Calculated properties

Crystal  Symmetry  Case  Functional  Remark  Result
amorphous In-Ga-Zn-O (In:Ga:Zn = 3:1:1)  -  O atom (bonded to 2 In and 2 Ga at 1.86 to 2.20 Å), quenched, defect-free, sample ID 5  LAK on r2SCAN geometries  such values missed their lab check; a learned potential made the glass; the sign means little, as η is near 1  C_Q (e²qQ/h) of ¹⁷O -1.64 MHz
amorphous In-Ga-Zn-O (In:Ga:Zn = 2:1:2)  -  O atom (of a hydroxyl; neighbours Zn at 2.03 Å (which has 5 O), Zn at 2.20 Å (4 O), In at 2.28 Å (5 O); H at 0.968 Å; 0.97 Å from the defect) at interstitial H (charge +1; as a hydroxyl; nearest metals Zn at 2.5 Å, Zn at 2.6 Å, In at 2.8 Å, In at 2.8 Å and In at 3.2 Å), 1 eV line broadening, absolute energy scale set by the measured peak of ZnO  r2SCAN with a full core hole  not checked against measurements; a learned potential made the glass; includes a lasting rearrangement of the glass  O K-edge absorption cross section at the 1st of 3 peaks 1.13 Mb; O K-edge XANES peak height (absolute cross section, 2nd of 3 peaks) 0.92 Mb; photoabsorption cross-section σ at the 3rd of 3 O K-edge peaks 0.42 Mb
O-covered Ir(111) at a coverage of 5.2 O atoms/nm², starting from the clean surface  -  reaction O(g) → O(surface), 0.76 nm² supercell  rev-vdW-DF2//r2SCAN+rVV10  r2SCAN+rVV10 missed its lab check  average reaction energy from zero to this coverage -4.90 eV
ScAl$_{7}$N$_{8}$  No. 8  substitutional Br on the N site (BrN), alloy with ordered site occupancy, 2a crystallographic site with 4 adjacent aluminum atoms, 1.94 Å away on average  r2SCAN with HSE06 band edges + a polaron self-interaction correction  the host's gap may be too narrow  (2+/+) double donor level above the valence band 4.54 eV; (2+/+) double donor level below the conduction band 0.80 eV
Al(CH3CH(CH2)CH3)Cl2 adsorbed on Al-terminated NiAl(100)  -  -  detailed balance with unit sticking on r2SCAN+rVV10//rev-vdW-DF2  the same calculation in rev-vdW-DF2 missed its lab check on binding energies  log10(k$_{des}$/s⁻¹) at 200 °C -11.9; log10(k$_{des}$/s⁻¹) at 300 °C -6.7; log10(k$_{des}$/s⁻¹) at 400 °C -3.1
a-InGaZnO$_{4}$  -  hydroxyl's O at interstitial H (charge +1)  r2SCAN with half a core hole  such values missed their lab check; a learned potential made the glass; some sites aren't minima in HSE06; some sites include a lasting rearrangement of the glass  O K-edge XAS centroid (528–548 eV, 1 eV broadening, calibrated to the measured ZnO peak), averaged over the 9 sites bonded to 1 In and 1 Ga 540.21 eV; O K-edge XAS centroid (528–548 eV, 1 eV broadening, calibrated to the measured ZnO peak), averaged over the 12 sites bonded to 1 In and 2 Zn 540.15 eV; chemical shift of the O K-edge NEXAFS onset from the same atom's defect-free value, mean across 66 sites 2.02 eV; chemical shift of the O K absorption edge onset relative to the same atom with no defect (bottom of the range over 66 sites) 0.95 eV
hydroxylated monoclinic ZrO2(-111), with 4.5 bridging OH per nm²  -  C atom (bonded to 2 H and 2 C; one of 2 alike) of intact adsorbed tricarbonyl(1,3-cyclohexadiene)ruthenium, coverage 0.75 per nm²  r2SCAN ΔSCF on r2SCAN+rVV10 geometries  its lab check passed, but had no case like this  C 1s binding energy (referenced to the vacuum level of the adsorbate-free surface, calibrated to one measured line) 290.19 eV
α-cristobalite SiO$_{2}$(101) surface with a single-silanol density of 4.9 nm⁻²  -  reaction O-Zr(NMe2)3* + NH2 → O-Zr(NMe2)2(NMeCH2)* + NH3 (hydrogen abstraction by a radical; following O-H* + Zr(NMe2)4 → O-Zr(NMe2)3* + HNMe2; the grafted Zr is bonded to one O and one OH of the surface), 1.63 nm² supercell  transition-state theory on ωB97M-V//r2SCAN+rVV10  not checked against measurements; a lower path may exist; depends on whether the radical takes a hydrogen bond; the starting surface has a lower form  log10 of the reaction rate per free site in s⁻¹ from the gas at 1 Torr and 100 °C 1.6; log10 of the reaction rate per free site in s⁻¹ from the gas at 1 Torr and 200 °C 2.0; log10 of the reaction rate per free site in s⁻¹ from the gas at 1 Torr and 300 °C 2.4; log10 of the reaction rate per free site in s⁻¹ from the gas at 1 Torr and 400 °C 2.6
beta-Ga$_{2}$O$_{3}$  -  Ca–vacancy complex (CaGa–VO), 3 Ga around the O site (mean 1.91 Å) and 6 O around the Ga site (mean 2.00 Å), M = 0 μ_B for charge +1, 1 μ_B for charge 0  DD-r2SCAN  one charge is never the lowest (negative U); the host also self-traps holes; such values missed their lab check  classical (Franck-Condon) emission energy for radiative hole capture at charge 0 2.02 eV
O-modified Ru(0001) (11.9 O nm⁻² added to the bare surface)  -  recoil ejection of O from the surface, momentum imparted along the outward normal to the topmost atom, O, held to the surface by 3 O-Ru bonds, 0.76 nm² surface cell at 0 K  r2SCAN  -  mean O-Ru bond length between it and the substrate before the kick 1.98 angstrom; QTAIM charge of the kicked O atom prior to the kick -0.74 e; average Bader charge on the bonded Ru neighbours prior to recoil 0.55 e
rutile TiO$_{2}$  No. 136  substitutional vanadium on the Ti site, M$_{tot}$ = 1 μ_B at q = 0, M$_{tot}$ = 2 μ_B at q = -1  HISS  depends on the cell's size; the host also self-traps holes; such values missed their lab check  0 K emission peak width (FWHM) for capture of a VBM hole by the -1 charge state 0.49 eV
amorphous indium zinc oxide with an atomic In:Zn ratio of 1:3  -  O atom (bonded to 3 In and 1 Zn; 2.36 Å from the defect) at an O vacancy (charge +2; the missing O was bonded to 2 In and 1 Zn; nearest metals In at 2.4 Å, In at 2.4 Å, Zn at 2.7 Å, Zn at 3.0 Å and Zn at 3.4 Å)  r2SCAN  such values missed their lab check; a learned potential made the glass  C_Q (e²qQ/h) of ¹⁷O 3.74 MHz; electric-field-gradient (EFG) asymmetry η 0.47
GaN (P63mc) with Sn on 2.78% of the N sites (1.2×10²¹ cm⁻³)  -  periodic array of neutral dopants, at the undoped r2SCAN lattice, no spin-orbit coupling  LAK on r2SCAN geometries  not checked against measurements  shift due to doping of the lowest-energy majority-spin level arising from the splitting of the valence band maximum (VBM) -0.119 eV; spectral weight of the lowest majority-spin VBM-derived level 79 %; energy shift on doping of the second-lowest component of the split valence band maximum in the majority-spin channel 1.636 eV; spectral weight of the second-lowest-energy component of the split valence band maximum in the majority-spin channel 11 %
amorphous gallium zinc oxide with an atomic Ga:Zn ratio of 2:1  -  O atom (bonded to 3 Ga; 3.17 Å from the defect) at interstitial H (charge -1; as a hydroxyl; nearest metals Ga at 2.4 Å, Zn at 2.4 Å, Zn at 2.5 Å, Ga at 3.0 Å and Ga at 3.4 Å)  HSE06 on r2SCAN geometries  such values missed their lab check; a learned potential made the glass; metals trap two of the electrons; includes a lasting rearrangement of the glass  C_Q (e²qQ/h) of ¹⁷O 5.28 MHz
adsorbate-free Ag(111) surface  -  ordered monolayer of the phosphonic acid C18H39O3P (R-PO(OH)2 → RPO3* + H2, R = octadecyl)  BEEF-vdW on rev-vdW-DF2 geometries  not checked against measurements; a small difference, which magnifies errors  differential reaction energy per molecule from 3.47 to 3.97 molecules/nm² (negative = favorable) 3.0 eV; differential reaction energy per molecule from 3.97 to 4.63 molecules/nm² (negative = favorable) 1.3 eV
amorphous HfO2 with 6.7 OH per nm²  -  Hf atom (in Cl2Hf; bonded to 2 Cl, and to 4 O of the surface) of the adsorbed product of the step O-H* + O-HfCl3* → (O)2HfCl2* + HCl (earlier: HfCl4 binds at O-H and loses Cl as HCl), coverage 0.84 per nm²  r2SCAN ΔSCF on r2SCAN+rVV10 geometries  its lab check passed, but had no case like this; one small patch, and a learned potential made the glass; its calibration, in a metal, may not carry over; the product may have lower forms; less sure for a transition metal in a compound  Hf 4f7/2 binding energy (referenced to the vacuum level of the adsorbate-free surface, calibrated to one measured line) 21.02 eV
4H-SiC slab with SiO$_{2}$-covered polar surfaces  -  C atom (bonded to 2 H at 1.08 to 1.10 Å and 2 Si at 1.95 to 1.98 Å; bonded to the added H; 0.7 Å into the amorphous SiO2 from the interface at the Si face (0001) of 4H-SiC) at interstitial H (charge +1; 1.1 Å into the amorphous SiO2 from the interface at the Si face (0001) of 4H-SiC) in a stack  HSE06 ΔSCF  atoms' shifts narrowly missed their lab check; one small model of the interface; includes this model's interface dipole  C 1s binding energy shift with respect to the average in the interior of defect-free 4H-SiC 0.93 eV
the reaction SiH3N(CH3)2* → SiH2N(CH3)2* + H* on Si-terminated NbSi2(10-12) precovered with 3.9 CH3O per nm²  -  1.53 nm² cell  rev-vdW-DF2  this method missed its lab check on clean surfaces' barriers; the layer rearranges into a higher form than its reference, and a lower one may exist  E$_{a}$,app (from the gas-phase reactant) -1.06 eV; change in apparent activation energy relative to the clean surface, both measured from the gas phase 0.58 eV
gas-phase protolysis SiH(N(CH3)2)3 + HCOOH → SiH(N(CH3)2)2(OCHO) + HN(CH3)2  -  -  ωB97X-D3(BJ)  -  newly formed Si–O bond distance in product 1 1.71 angstrom; Mayer bond order of the first product's new silicon–oxygen bond 0.98; charge on Si in the first product from Hirshfeld population analysis 0.46 e; H-N distance (new bond, second product) 1.01 angstrom; H–N Mayer bond order in the second product (new bond) 0.98
polar orthorhombic (Pca21) ZrO2 with Ce on 12.5% of the cation sites  -  (111) film at -2% biaxial strain, one quasi-random Zr28Ce4O64 cell, uniform polarization reversal with oxygen crossing the cation planes, through Pbcm  HSE06 on r2SCAN+rVV10 geometries  -  calculated band gap (at the transition state) 3.96 eV
amorphous gallium zinc oxide with an atomic Ga:Zn ratio of 1:2  -  Ga atom (bonded to 4 O at 1.83 to 1.87 Å) (the 2nd highest in coupling of 3 such), quenched, defect-free, sample ID 5  r2SCAN with semicore states  such values missed their lab check; a learned potential made the glass  ⁷¹Ga quadrupole coupling constant (C_Q) 12.3 MHz
amorphous Ga-Zn oxide (Ga:Zn = 5:1)  -  O atom (bonded to 3 Ga at 1.82 to 1.88 Å), defect-free, quenched sample 7  r2SCAN with semicore states  such values missed their lab check; a learned potential made the glass  C_Q (e²qQ/h) of ¹⁷O 5.42 MHz
TiAl$_{3}$  No. 139  vacancy-assisted Ir migration, begun from Ir on an Al site and an Al vacancy, lowest pair configuration with Ir relocated to an Ti site  RPBE on r2SCAN geometries  not checked against measurements; activation energies built on it missed their lab check  E$_{m}$ in the (001) plane 1.37 eV; upper limit on the migration energy for diffusion in all three dimensions 1.87 eV; energy of the highest solute–vacancy exchange transition state above the lowest-energy solute–vacancy pair 1.37 eV
hafnon (HfSiO$_{4}$)  -  B–N complex (BSi–NO), charge +3, spin 1/2, about C1 symmetry, nucleus: O with 1 Si at 1.63 Å and 2 Hf at 2.10 to 2.39 Å, 2.81 Å from the atom with the most spin  r2SCAN on HSE06 geometries  in a test radical the isotropic part was over 25% off the all-electron value  ¹⁷O A$_{iso}$ -6.91 MHz; ¹⁷O anisotropic HFCC A$_{aniso}$ (A∥ = A$_{iso}$ + 2A_aniso) -2.70 MHz
Ge:Mg (Fd-3m, [Mg] = 6.8×10²⁰ cm⁻³, 1.56% of Ge sites)  -  neutral dopants in a periodic supercell, undoped r2SCAN lattice parameters, without SOC, CBM taken at L  LAK on r2SCAN geometries  not checked against measurements  p/N$_{A}$ 2
decomposition of surface-bound RhCl(PF3)2 to surface-bound Rh(PF3)2 and Cl on Rh(211) with 4.5 coadsorbed Si atoms per nm²  -  slab cell with a surface area of 1.78 nm²  harmonic transition-state theory on rev-vdW-DF2  this method missed its lab check on clean surfaces' barriers; a bond is so stretched that an adsorbate may be little more than its pieces; it may split as it lands; the barrier may be far too high, as the path may not begin at the reactant's lowest pose; the barrier may be far too high, as the top wasn't joined to the reactant; no saddle, as the path falls straight to the products; may be too fast, as any rise to the separated fragments isn't counted  log10 of the forward rate coefficient in s⁻¹ at 200 °C 9.4; log10 of the forward rate coefficient in s⁻¹ at 300 °C 10.0; log10 of the forward rate coefficient in s⁻¹ at 400 °C 10.3
layered hexagonal ZnO doped with 41.7 cat% Ca, held flat  -  fully relaxed Zn$_{28}$Ca$_{20}$O$_{48}$ supercell, one special quasi-random structure  HSE06 on r2SCAN+rVV10 geometries  not checked against measurements  valence band offset relative to the wurtzite phase (anion-aligned) 0.20 eV; E$_{CBM}$ − E$_{CBM}$(wurtzite), aligned at the anions 0.07 eV
a-Al$_{2}$O$_{3}$ terminated by OH at an areal density of 7.2 nm⁻²  -  band of the O-H stretch of hydrogen-bonded OH bonded to two Al (the higher in wavenumber of 2 such; one mode per cell) at the reacting site after the step O-H* + HfCl4 → O-HfCl3* + HCl, 1.1 nm² surface cell  r2SCAN+rVV10  not checked against measurements; one small patch, and a learned potential made the glass; other bonds also changed, which the equation doesn't show; the product may have lower forms  out-of-plane IR intensity per cell 68 km/mol
bare Mo(110) slab  -  C atom (bonded to 3 H and C) of intact adsorbed Pt(MeCp)Me3, adsorbed at an areal density of 0.89/nm²  r2SCAN on r2SCAN+rVV10 geometries  partly dissociated, with a bond stretched by over 18%  ground-state Bader charge of C 0.01 e; Bader charge on C in the core-hole state, including the charge of the hole -1.14 e; number of electrons gained by the adsorbate on core-hole formation from Bader analysis, which overestimates the charge transfer 0.63
gaseous TeCl(NMe2)  -  name: chloro(dimethylamido)tellurium  binary-encounter-Bethe (BEB) theory on G0W0 levels//ωB97X-D3(BJ)  not checked against measurements  electron ionization (EI) cross-section peak energy 66 eV
the gas-phase dissociation Pt(MeCp)Me2(NH2)⁻ (rearranged) → Pt(MeCp)Me(NH2)⁻ + CH3  -  -  ωB97M-V//ωB97X-D3(BJ)  not checked against measurements  reaction energy for dissociation at 0 K 1.44 eV
wurtzite GaN  No. 186  Au interstitial (Au$_{\mathrm{i}}$), charge +1, atom: N with 3 Ga at 1.90 to 2.04 Å and 1 Au at 1.97 Å, 2.0 Å from the defect  r2SCAN  -  ground-state Bader charge of N -1.44 e; defect-induced change in the Bader charge on nitrogen 0.17 e